DFT results

At the rev-vdW-DF2 level, solid Fe(C11H11ClSi) (C11H11ClSi has SMILES C[Si](Cl)(c1ccc[cH-]1)c1ccc[cH-]1) (molecular crystal, space group Cc, Z = 2 per primitive cell) (remark: this method missed its lab check on differences between like compounds; probably too high, as the crystal has no thermal expansion or disorder) shows a sublimation entropy at 298 K and 1 bar of 193 J/(mol K).
According to rev-vdW-DF2, solid Re(C6H5O)(CO)3 (C6H5O has SMILES [O-]C=C1C=CC=C1) (molecular crystal, space group P21/c, 4 formula units per primitive cell) (remark: this method missed its lab check on differences between like compounds; probably too high, as the crystal has no thermal expansion or disorder) has a sublimation entropy at 298 K and 1 bar of 221 J/(mol K).